We ran r2SCAN+rVV10 on NaIrS2 (P63/mmc) and found that its volume is 18.0 Å³/atom.